Computed values

[DFT-PBEsol] L12 AuCu₃ in Pm3̄m, No. 221: density of states within about 0.2 eV of the Fermi level = 0.311 states/eV per atom
[DFT-r2SCAN] TiIrSi2 in P4/mmm: density of states within about 0.2 eV of the Fermi level = 0.461 states/eV per atom, mean Fermi velocity = 4.826 10⁵ m/s
[DFT-PBE] TiSi in Cmmm, +2% uniaxial strain along [100]: density of states within about 0.2 eV of the Fermi level = 0.555 states/eV per atom, uniaxial stress, positive in tension = 1.962 GPa
[DFT-PBEsol] SnPbGe₂ in Pmm2, No. 25, applied [010]–[100] shear of +1.5%: density of states within about 0.2 eV of the Fermi level = 0.193 states/eV per atom, mean Fermi velocity = 5.670 10⁵ m/s, energy relative to the unstrained cell = 0.316 meV/atom, shear stress = 0.222 GPa